## adsorbate-free Ru (0001) facet, C atom (bonded to 3 H and Si; one of 3 alike) of intact adsorbed SiMe3Cl, surface coverage 0.99 nm⁻²
PBEsol ΔSCF on r2SCAN+rVV10 geometries results
remark: its lab check passed, but had no case like this; at best metastable, as a reacted form is lower
C 1s core-level binding energy relative to E_F (calibrated against one experimental peak): 284.13 eV

## TiN(111), with a full layer of O in the places of the next N, and H on one O in three, C atom (in C6H16N, which has no bond to the surface; bonded to 3 H and C; one of 3 alike) of reacted NEt3 (turned into C6H16N (with H from the slab, with no bond to the surface)), coverage 1.08 per nm²
RPBE ΔSCF on r2SCAN+rVV10 geometries results
remark: its lab check passed, but had no case like this; an idealized termination; other products may be lower; the hole is probably overscreened in this small cell; a charge-transfer final state, so the main line may lie higher
C 1s core-level binding energy relative to E_F (calibrated against one experimental peak): 286.34 eV